Calculated properties

[transition-state theory on HSE06-D3(BJ)//r²SCAN+rVV10] methyl-functionalized amorphous SiO₂ (model of SiOCH) with 2.8 Si-CH₃/nm² and 1.4 OH/nm², reaction O-[C3H9Si]* + Ta(NtBu)(NMe2)3 → O-Ta(NtBu)(NMe2)2* + [C3H9Si]NMe2 (Ta(NtBu)(NMe2)3 = (tert-butylimido)tris(dimethylamido)tantalum) at a full inhibitor layer of (dimethylamino)trimethylsilane (bound by SiMe3(NMe2) + H* → SiC3H9* + C2H7N; 0.7 per nm²), 1.45 nm² surface unit cell, gas-phase pressure of 10 Pa (remark: not checked against measurements; from a constrained structure, not a true saddle; one patch of a glass that a learned potential made; the slab may have a lower form; with estimated vibrations): log10[k(250 °C)/s⁻¹] for the adsorbed precursor state reacting = -6.8